DFT results

With r2SCAN on HSE06 geometries, we obtain for the Mg–Al complex (Mg_{C}–Al_{C}) in diamond (C) (charge 0, spin 1/2, about Cs symmetry, nucleus: C with 3 C at 1.48 to 1.63 Å, 1 Mg at 1.83 Å and 1 Al at 2.23 Å, 3.02 Å from the atom with the most spin, mean of 2 alike) (remark: in a test radical the isotropic part was over 25% off the all-electron value) an isotropic ¹³C hyperfine coupling constant of 20.8 MHz and a b(¹³C) (where A∥ = a + 2b) of 8.77 MHz.

With HSE06, we obtain for the F–Sc complex (F_{i}–Sc_{Si}) in 4H-SiC (4H polytype, charge -1, spin 1/2, on the quasi-cubic site of Si, about C1 symmetry, nucleus: C with 3 Si at 1.81 to 1.92 Å and 1 Sc at 2.26 Å, with the most spin) (remark: this charge is never the stable one) an isotropic ¹³C hyperfine coupling constant of 60.5 MHz, a b(¹³C) (where A∥ = a + 2b) of 56.8 MHz, a net spin within the atom's Voronoi cell of 0.605 electrons, a spin-up minus spin-down s occupation in the atom's PAW sphere of 0.019 electrons and a p-projected spin magnetization within the atom's PAW sphere of 0.320 electrons.